compound & space group & method & result & expt. \\
\hline
Mn$_2$CrF$_6$ & P4$_2$/mnm, tetragonal & r2SCAN+U & mean atoms-in-molecules (AIM) basin volume for Mn 10.2 Å^3; mean atoms-in-molecules (AIM) basin volume for Cr 10.6 Å^3; mean atoms-in-molecules (AIM) basin volume for F 14.3 Å^3 & - \\
Ca$_2$Pd$_6$P & C2/m, monoclinic & r2SCAN meta-GGA & R(450 nm) 48 %; R(550 nm) 50 %; R(633 nm) 52 %; R(650 nm) 52 % & - \\
KNd(SO$_4$)$_2$ & P$\bar{1}$, triclinic & r2SCAN meta-GGA & V$_{zz}$ at the K nucleus 2.04 ×10²¹ V/m²; K-site field-gradient asymmetry parameter 0.48; abs(C$_Q$) for K 2.98 MHz; highest ν$_{NQR}$(K) 1.54 MHz & - \\
V$_2$Pd$_8$Sb & C2/m, monoclinic & r2SCAN meta-GGA & V 3d partial density of states at the Fermi level per eV per V atom 1.45; Pd 4d partial density of states at the Fermi level per eV per Pd atom 0.34; Sb 5s partial density of states at the Fermi level per eV per Sb atom 0.059; Sb 5p partial density of states at the Fermi level per eV per Sb atom 0.36 & - \\
SrMnZr$_2$N$_4$ & Cmcm, orthorhombic & r2SCAN meta-GGA & abs(C$_Q$) for Mn 18.8 MHz; highest ν$_{NQR}$(Mn) 5.01 MHz; V$_{zz}$ at the Zr nucleus 2.80 ×10²¹ V/m²; Zr-site field-gradient asymmetry parameter 0.37; abs(C$_Q$) for Zr 11.9 MHz; highest ν$_{NQR}$(Zr) 3.48 MHz & - \\
arsenopyrite-type RhP$_2$ & - & r2SCAN meta-GGA & G-modulus 119 GPa; E-modulus 293 GPa; ν 0.23; density 6.04 g/cm³; bulk modulus of elasticity 180 GPa; A^U 0.53 & density = 6.12 g/cm³ (arsenopyrite, 298 K) \\
C14H11CdClN4S & P-1 & r2SCAN+rVV10 shifted to the HSE06 gap & refractive index for 589 nm light polarised at an angle of 39° to the a-axis 1.63; index of refraction at 589 nm for light polarized almost perpendicular to the ac-plane 2.04; principal refractive index at 589 nm (axis inclined 16° to c) 2.44 & - \\
Pt$_{12}$AgIn$_3$ & P4/mmm, tetragonal & r2SCAN meta-GGA & Im ε$_{inter}$ at ħω = 3 eV 13; Im ε$_{inter}$ at ħω = 5 eV 5.8 & - \\
Rb$_3$La$_2$BiSe$_6$ & C2/m, monoclinic & r2SCAN+rVV10 shifted to the HSE06 gap & direct absorption onset at α = 1 μm⁻¹ 3.50 eV; calculated absorption edge offset above E$_g$ 0.21 eV; direct absorption onset at α = 10 μm⁻¹ 3.56 eV; α at 589 nm (direct transitions only) 0.00 per μm; ideal PCE at 0.5 μm absorber thickness (direct transitions only) 1.2 % & - \\
SrHgUBr$_6$ & P$\bar{3}$1c, trigonal & r2SCAN+rVV10 & mean atomic volume 39.8 A^3/atom & - \\
Rb$_3$AcSc$_2$Te$_6$ & C2/m, monoclinic & r2SCAN+rVV10 & mean atoms-in-molecules (AIM) basin volume for Rb 30.0 Å^3; mean atoms-in-molecules (AIM) basin volume for Sc 12.4 Å^3; mean atoms-in-molecules (AIM) basin volume for Ac 27.1 Å^3; mean atoms-in-molecules (AIM) basin volume for Te 49.9 Å^3 & - \\
Mg3PdBi & P21/m & r2SCAN meta-GGA & R(450 nm) 53 %; R(550 nm) 57 %; R(633 nm) 57 %; R(650 nm) 57 % & - \\